HSE06 hybrid DFT run on trigonal FeCo3Pd2(10-10) slab (space group P-3m1), 6.8 Å thin film finished: electron work function = 4.46 eV
TM run on ZrAuIn (space group P63mc), (11-20) surface, 11.4 Å film finished: electron work function = 4.43 eV
HSEsol run on tetragonal Ti5Ru4Al(110) slab (space group P4/mmm), 6.5 Å thin film finished: electron work function = 4.71 eV
HSE06 hybrid DFT run on tetragonal Hf5Bi4(001) slab (space group I4/m), 3.8 Å thin film finished: electron work function = 4.15 eV